First-principles data

Crystal & Symmetry & System & Method & Remark & Result \\
\hline
tetragonal germanium oxide & - & Sn substituting for Ge & DD-RSH-CAM & a charge may not be stable; the host's gap may be too wide & transition level above valence band (+2/0) 0.08 eV; transition level below conduction band (+2/0) 5.16 eV \\
Au on Pt's site beside a vacancy of Se in free-standing monolayer 1T-PtSe2 & - & - & dielectric-dependent range-separated hybrid r2SCAN & an unsure charge correction; such values missed their lab check & transition level above valence band (+2/+1) -0.25 eV; transition level below conduction band (+2/+1) 2.72 eV; transition level relative to the vacuum level (+2/+1) -6.69 eV \\
freestanding monolayer h-BN with S substituted at the N site & - & - & DFT-HSE06 & such values missed their lab check & transition level above valence band (+1/0) 3.27 eV; transition level relative to the vacuum level (+1/0) -3.29 eV; transition level above valence band (0/-1) 4.79 eV; transition level relative to the vacuum level (0/-1) -1.78 eV \\
rock-salt lead sulphide & - & interstitial Ta atom & HSE06 + a hydrogenic model with r2SCAN's band mass & a lower state may be missing; spin-orbit coupling matters here, and is left out; less sure for a partly filled d or f shell; this method missed its lab check & transition level above valence band (+4/+3) 0.79 eV; transition level below conduction band (+4/+3) 0.02 eV; transition level above valence band (+3/+2) 0.80 eV; transition level below conduction band (+3/+2) 0.00 eV; transition level above valence band (+2/+1) 0.80 eV; transition level below conduction band (+2/+1) 0.00 eV \\
CuAu-ordered Ga0.5Al0.5As & P-4m2 & Pb substituting for Ga, alloy with ordered site occupancies & r2SCAN with HSE06 band edges & spin-orbit coupling matters here, and is left out; this method missed its lab check & transition level above valence band (+1/0) 1.26 eV; transition level below conduction band (+1/0) 0.58 eV; transition level above valence band (0/-1) 1.65 eV; transition level below conduction band (0/-1) 0.20 eV \\
ordered Hf0.5Zr0.5O2 & P2_1 & interstitial N atom, alloy with ordered site occupancies & G₀W₀@r2SCAN + r2SCAN relaxation energies & a lower state may be missing; the host's gap may be too narrow; not converged with the cell's size; not checked against measurements & transition level above valence band (+3/+1) 1.47 eV; transition level above valence band (+1/0) 2.39 eV; transition level above valence band (0/-1) 2.90 eV \\
diamond cubic Si & Fd-3m & Cl on Si's site, net spin 1 μB at charge +2 and 0 μB at charge +1 & DD-r2SCAN & the spin is unsure; may be a broken-symmetry spin state & transition level above valence band (+2/+1) 0.09 eV; transition level below conduction band (+2/+1) 1.06 eV \\
2H-molybdenum diselenide & - & interstitial F atom & HSE06 + a hydrogenic model with r2SCAN's band mass & a lower state may be missing; this method missed its lab check & transition level above valence band (0/-1) 0.08 eV; transition level below conduction band (0/-1) 1.33 eV \\
GeSi3 & P-4m2 & Br on Ge's site, an ordered alloy & DFT-HSE06 & a charge may not be stable; this method missed its lab check & transition level above valence band (+2/+1) 0.24 eV; transition level below conduction band (+2/+1) 0.68 eV; transition level above valence band (+1/0) 0.74 eV; transition level below conduction band (+1/0) 0.18 eV \\
IGZO & P2/m & Os substituting for Ga, ordered cation arrangement, net magnetization 1 μB (q = +2), 0 μB (q = +1) & HISS & the spin is unsure; this method missed its lab check & transition level above valence band (+2/+1) 2.36 eV; transition level below conduction band (+2/+1) 1.68 eV \\
β-silicon nitride & - & native N interstitial, lowest-energy configuration for each charge state & DFT-r2SCAN & not checked against measurements & transition level above valence band (0/-1) 1.51 eV; pressure coefficient of the transition level's height above the valence band (0/-1) -25 meV/GPa; pressure coefficient of the transition level's depth below the conduction band (0/-1) 40 meV/GPa \\
zinc-blende Si0.5Ge0.5 & - & H-Ga pair (H_i–Ga_Si), chemically ordered alloy, most stable configuration at every charge state & DFT-HSE06 & the pair may not be bound; not checked against measurements & transition level above valence band (0/-2) 1.06 eV; pressure coefficient of the transition level's height above the valence band (0/-2) -21 meV/GPa; pressure coefficient of the transition level's depth below the conduction band (0/-2) 4 meV/GPa \\
zinc-blende ZnSe & F-43m & Sn on Se's site & r2SCAN with HSE06 band edges & an unsure finite-size correction; may be too deep; the host's gap may be too narrow & transition level above valence band (+4/+2) 0.30 eV; transition level below conduction band (+4/+2) 2.12 eV \\
aluminum nitride & - & Pt substituting for Al & r2SCAN with HSE06 band edges & spin-orbit coupling matters here, and is left out; less sure for a partly filled d or f shell; the host's gap may be too narrow & transition level above valence band (-1/-2) 3.72 eV; transition level below conduction band (-1/-2) 1.88 eV \\
rutile titania & P4_2/mnm & interstitial Li atom & DD-RSH-CAM & a lower state may be missing; this method missed its lab check & transition level above valence band (+1/0) 3.45 eV; transition level below conduction band (+1/0) 0.64 eV \\
tetragonal barium titanium oxide & - & C substituting for O, substitutional on Wyckoff letter c (multiplicity 2), titanium coordination number 2, mean neighbour distance 1.99 Å & r2SCAN with HSE06 band edges & the perfect host is probably unstable at 0 K; the host's gap is unsure & transition level above valence band (+4/0) 2.37 eV; transition level below conduction band (+4/0) 0.94 eV \\
InAl7N8 & Cm & interstitial Ti, an ordered alloy & G₀W₀@r2SCAN + r2SCAN relaxation energies & a lower state may be missing; less sure for a partly filled d or f shell; an unsure finite-size correction; the host's gap may be too narrow; not converged with the cell's size; not checked against measurements & transition level above valence band (+4/+3) 1.06 eV \\
cubic yttrium(III) oxide & Ia-3 & interstitial Al atom & DFT-HSE06 & a lower state may be missing; the host's gap may be too narrow; this method missed its lab check & transition level above valence band (+3/+2) 4.27 eV; transition level below conduction band (+3/+2) 1.39 eV \\
rutile MgF2 & P42/mnm & W on Mg's site & r2SCAN with HSE06 band edges & spin-orbit coupling matters here, and is left out; less sure for a partly filled d or f shell; an unsure finite-size correction; the carriers may be the host's own; a charge may not be stable; the host's gap may be too narrow & transition level above valence band (+4/+3) 0.34 eV; transition level below conduction band (+4/+3) 9.13 eV; transition level above valence band (+3/+2) 1.53 eV; transition level below conduction band (+3/+2) 7.93 eV \\
Pd on Mo's site in free-standing monolayer 2H-MoS2 & - & - & DFT-HSE06 & such values missed their lab check & transition level above valence band (+2/+1) -0.46 eV; transition level below conduction band (+2/+1) 2.68 eV; transition level relative to the vacuum level (+2/+1) -6.84 eV; transition level above valence band (+1/0) 0.52 eV; transition level below conduction band (+1/0) 1.70 eV; transition level relative to the vacuum level (+1/0) -5.86 eV \\
gallium(III) nitride & - & interstitial Mo atom, spin state with total moment 3 μB for defect charge +3 and 2 μB for defect charge +2 & DFT-HSE06 & - & transition level above valence band (+3/+2) 1.56 eV; transition level below conduction band (+3/+2) 1.66 eV \\
3C-silicon carbide & F-43m & H-N pair (H_i–N_C), lowest-energy configuration for each charge state & DD-r2SCAN & the pair may not be bound; not checked against measurements & transition level above valence band (+2/0) 1.30 eV; pressure coefficient of the transition level's height above the valence band (+2/0) 0 meV/GPa; pressure coefficient of the transition level's depth below the conduction band (+2/0) -2 meV/GPa \\
Ni adatom defect on a suspended 1T-HfSe2 monolayer & - & - & DFT-HSE06 & such values missed their lab check & transition level above valence band (0/-1) 1.41 eV; transition level below conduction band (0/-1) -0.05 eV; transition level relative to the vacuum level (0/-1) -4.73 eV; transition level above valence band (-1/-2) 1.77 eV; transition level below conduction band (-1/-2) -0.40 eV; transition level relative to the vacuum level (-1/-2) -4.37 eV \\
extra H atom on the surface of free-standing puckered monolayer SnSe & - & - & r2SCAN+rVV10 & one charge is never the lowest in HSE06 (negative U); such values missed their lab check & transition level above valence band (+1/0) 0.72 eV; transition level below conduction band (+1/0) 0.67 eV; transition level relative to the vacuum level (+1/0) -3.94 eV; transition level above valence band (0/-1) 0.60 eV; transition level below conduction band (0/-1) 0.79 eV; transition level relative to the vacuum level (0/-1) -4.06 eV \\